CHGNet 0.3.0 (machine-learned potential) gives zinc-blende InSb in F-43m, cubic (-0.5% uniaxial deformation along [001]) a total energy per atom referenced to zero strain of -0.004 meV/atom and a uniaxial normal stress (compression negative) of 0.009 GPa.